Simulation summary

compound	space group	system	functional	long-wavelength refractive index (IPA)	long-wavelength birefringence in the independent-particle approximation
indium aluminum oxide (In3AlO6)	R-3, #148	gap: HSE06, wavelength: 589, thickness: 500	r2SCAN+rVV10 with independent particles and HSE06's gap, at long wavelengths	1.92	0.015